Calculated properties

monoclinic HfO₂, Te-on-O substitution (Te_{O}), on the O site with 4 Hf neighbours at a mean 2.20 Å, net spin 1 μB at charge +5 and 0 μB at charge +4, in a metastable form at charge +5 / HSE06 (remark: it has rearranged away from the named sites; one charge is never the lowest (negative U); an unsure charge correction) / mass-weighted structural difference ΔQ = (Σ m_i ΔR_i²)^½ between charge states +5 and +4 3.45 amu^½ Å / maximum atomic displacement between charge states +5 and +4 0.19 angstrom